Calculated properties

compound, symmetry, case, measured, functional, remark, result
Hf3Bi, "P42/n, No. 86", -, -, "Meep, on r2SCAN", -, contrast for dense lines and spaces on the mask 94.9 %; two-pitch best-focus delta of the mask 6.0 nm
copper(I) vanadate, "I-42m, No. 121", -, -, r2SCAN, -, E_form -1.3 eV/atom
CsB2PO6, "C2/c, No. 15", -, -, r2SCAN, -, ρ 3.26 g/cc; formation energy ΔEcp relative to the most competing phases 13 meV per atom; atomization energy per atom 5.86 eV/atom
AgInTeSe, Pna21, -, -, r2SCAN+rVV10, -, shear elastic modulus 13 GPa; elastic modulus 36 GPa
CsRhTe2, P63/mmc, -, -, r2SCAN+rVV10, -, mean atomic volume 30 Å³/atom
Li5AsO5, "C2/m, No. 12", (010) surface plane, -, r2SCAN, -, valence band maximum below the vacuum level 5.4 eV
ordered AgIn0.5Ga0.5TeSe, "Pc, No. 7", -, -, HSE06, -, computed band gap 1.3 eV
ZnBeS2, R3m, -, -, r2SCAN, -, mean atomic volume 17 Å³/atom
NaAl4W3Re4O27, "Pc, No. 7", -, -, r2SCAN, -, "spectral width of the transparent region above the lowest plasmon frequency 1.31 eV; width of the spectral range with hyperbolic behavior 0.83 eV; C* (CIE L*C*h) 41; perceptual lightness L* 57; a* 16; b* color value (+ yellow, − blue) 37"
AgAl2Si2As5, "P21, No. 4", -, -, r2SCAN, -, mean atomic volume 22 Å³/atom
Rb4LiSn8TeI2BrCl16, "P1, No. 1", -, -, HSEsol, -, computed min. direct gap 2.86 eV; ρ 3.64 g/cc
Sc2Ni2GeTe, "I-42d, No. 122", "(101) surface plane, NM calculation", -, r2SCAN, -, surface energy γ 1.4 J/m2
TiO2, Pbcn, -, "TiO2 (anatase, I41/amd): smallest direct gap 3.5 eV; TiO2 (phase not stated): density 4.25 g/cm³ (theoretical density)", r2SCANh, -, computed min. direct gap 3.60 eV; ρ 4.33 g/cc; formation energy ΔEcp relative to the most competing phases 17 meV per atom
ordered W0.5Mo0.5Se2, "P-6m2, No. 187", carriers: holes, -, "PBEsol, with the gap widened to HSE06's", -, ion-clamped dielectric constant (Eg increased to the HSE06 value) 11.9; ε_static (Eg widened to the HSE06 value) 12.2
Bi3InTe4, "Pm, No. 6", -, -, G0W0 from r2SCAN, -, G0W0 band narrowing at the Fermi level (r2SCAN starting point) -5 %; G0W0 occupied bandwidth (r2SCAN starting point) 6.41 eV; G0W0 quasiparticle weight at the Fermi level (r2SCAN starting point) 0.74
FeCo6Pt3, "C2/m, No. 12", -, -, r2SCAN, -, maximum atomic magnetic moment μ_max 3.11 Bohr magnetons; saturation magnetization 1.47 T; abs((N_↑ − N_↓)/(N_↑ + N_↓)) at EF 71 %; energy of the lowest non-ferromagnetic order relative to the ferromagnetic state 51 meV per magnetic atom
CdBe5Se6, "P21, No. 4", -, -, HSE06, -, computed band gap 3.8 eV
Ca3Zr2O7, "Cmcm, No. 63", -, -, G0W0 from r2SCAN, -, minimum vertical gap from one-shot GW before the excitonic correction 5.77 eV
zirconium germanate, "I41/amd, No. 141", temperature: 300, -, Boltzmann equation in r2SCAN, -, "mean κ_lat at T = 300 K obtained by solving the phonon Boltzmann equation with r2SCAN force constants 13.83 W/m-K; smallest principal value of the lattice thermal conductivity tensor at 300 K from the Boltzmann transport equation with r²SCAN 13.01 W/m-K; highest-to-lowest directional ratio of lattice thermal conductivity κl at 300 K obtained by solving the BTE with r2SCAN force constants 1.19; mean relative spectral width of the phonon modes at 300 K from Boltzmann transport theory at the r²SCAN level 1.40 %; Wigner coherence term as a fraction of the total lattice thermal conductivity at 300 K (r2SCAN, Boltzmann transport) 4.00 %"
CoGeO3, C2/c, -, -, Boltzmann equation in r2SCAN+U, without scattering by spins, lattice thermal conductivity anisotropy κ_max/κ_min at 300 K (r2SCAN+U) 1.8; r2SCAN+U phonon thermal conductivity at 300 K in the direction of poorest heat conduction 6.98 W/m-K; average lattice thermal conductivity at 300 K from the Boltzmann transport equation with r2SCAN+U 8.98 W/m-K
Ti2Sn6Ge2O5, P21, -, -, r2SCAN, -, ρ 5.21 g/cc; formation energy ΔEcp relative to the most competing phases 118 meV per atom; atomization energy per atom 4.79 eV/atom; DOS at the Fermi level 0.02 per eV per atom
ZnGa2ON2, "Cmc21, No. 36", -, -, HSE06, -, computed band gap 2.9 eV
WBO4, "I41/amd, No. 141", -, -, r2SCAN, -, mean atomic volume 9 Å³/atom
SnMo2O8, "P213, No. 198", -, -, r2SCAN, -, pressure coefficient of the mean refractive index 3.02 10⁻³ per GPa; max. stress optical coefficient (SOC) 6.51 per TPa; highest AO figure of merit for longitudinal acoustic waves 0.93 10⁻¹⁵ s³/kg; largest Brillouin scattering figure of merit n⁷p²/ρv 57.2 10⁻⁹ m² s/kg
Mo2AsTe4, "R-3m, No. 166", -, -, r2SCAN+rVV10, -, K0 37 GPa
Ga4Al5BiSb6As2, "P1, No. 1", -, -, r2SCAN, -, E_form -0.3 eV/atom
Ca2Al3C4, "R-3m, No. 166", -, -, r2SCAN, -, net spin moment 0.0 μB per atom
La2Se3O9, "P-1, No. 2", temperature: 300, -, "Boltzmann equation in PET-MAD, on a structure that the potential relaxed and DFT didn't", -, "fractional contribution of the wave-like channel to κph at T = 300 K from the BTE using a machine-learning potential (MLP) 32.33 %; four-phonon scattering fraction for heat-carrying phonons at 300 K (BTE, MLIP) 16.1 %; phonon mean free path at 50% cumulative lattice thermal conductivity at 300 K (BTE, machine-learning potential) 11.1 nm; 300 K lattice thermal conductivity (LTC) along a from the Peierls–Boltzmann equation using a machine-learned potential 1.00 W/m-K; lattice thermal conductivity along the b axis at 300 K from the Boltzmann transport equation with a machine-learning potential 1.04 W/m-K; lattice contribution to the c-axis thermal conductivity at 300 K from Boltzmann transport theory with a machine learning potential (MLP) 1.16 W/m-K"
TlCu3In6SiTe13, "P1, No. 1", temperature: 300, -, r2SCAN+rVV10, -, "phonon thermal conductivity κph in the direction where it is highest, from the Boltzmann equation with r2SCAN at 300 K 0.38 W/m-K; average lattice thermal conductivity κL at 300 K without isotope scattering (Boltzmann transport equation, r2SCAN) 0.34 W/m-K; Γ_4ph/Γ_total of heat-carrying phonons at 300 K (r2SCAN, BTE) 22.9 %; cutoff MFP giving half of the total lattice thermal conductivity at 300 K by the BTE with the r2SCAN meta-GGA 16.3 nm; aa component of the lattice thermal conductivity tensor at 300 K (BTE with r2SCAN force constants) 0.35 W/m-K; lattice thermal conductivity along the b axis at 300 K (BTE, r2SCAN) 0.37 W/m-K"
manganese monosilicide, "P4/mmm, No. 123", -, "MnSi (B20, P213): saturation magnetisation 0.205 T (bulk); MnSi (cubic B20, P213): ordered moment 0.4 μB (for Mn, helimagnetic ordered state)", r2SCAN, -, maximum atomic magnetic moment μ_max 1.71 Bohr magnetons; saturation magnetization 0.00 T; abs((N_↑ − N_↓)/(N_↑ + N_↓)) at EF 0.00 %; energy of the lowest non-ferromagnetic order relative to the ferromagnetic state -66 meV per magnetic atom
holmium dodecaboride, "Fm-3m, No. 225", (110) surface plane, "HoB12 (phase not stated): work function 4.43 eV (compact sample, effective value at 1900 K, thermionic emission)", r2SCAN, -, work function 3.6 eV
Se5S, P2/c, (102) surface, -, r2SCAN+rVV10, perhaps lowered by a distortion, surface energy γ 0.2 J/m2